Co3Pt5 in Cmmm, interstitial Cu; r²SCAN; Cu-induced change in net cell magnetic moment (one atom added): -0.08 Bohr magnetons
CuGeAsTe in R3m, interstitial Cu; r²SCAN+rVV10; Cu-induced change in net cell magnetic moment (one atom added): 0.00 Bohr magnetons
neodymium hafnate (Nd₂Hf₂O₇) in Fd-3m, Cuᵢ center; r²SCAN (remark: 4f moments left out); Cu-induced change in net cell magnetic moment (one atom added): 1 Bohr magnetons
cobalt monoboride (CoB) in Pnma, Cuᵢ center; r²SCAN; Cu-induced change in net cell magnetic moment (one atom added): 0.36 Bohr magnetons
Ba₂Hf₃O₈ in C2/m, Cuᵢ center; r²SCAN; Cu-induced change in net cell magnetic moment (one atom added): 0.00 Bohr magnetons
monoclinic zirconium oxide, Cuᵢ center; r²SCAN; Cu-induced change in net cell magnetic moment (one atom added): 0.00 Bohr magnetons